Mo3GeSi5 in Imm2, (110) surface, 12.2 Å film by DFT-PBEsol → density of states within about 0.2 eV of the Fermi level 0.343 states/eV per atom
Sc$_{2}$HfNiCu$_{2}$Al$_{3}$ in Cm, #8, point defect Ni$_{Cu}^{0}$, 27-atom supercell by DFT-PBEsol → density of states within about 0.4 eV of the Fermi level 0.560 states/eV per atom
Co2HfSi2 in I4/mmm, In substituting for Hf, 20% In by DFT (LDA) → density of states within about 0.4 eV of the Fermi level 0.580 states/eV per atom
ZnInNO in Pca2$_{1}$, #29, (1 0 0) surface plane, 5.9 Å thin film by r²SCAN+D3(BJ)-ATM → ionization potential 5.19 eV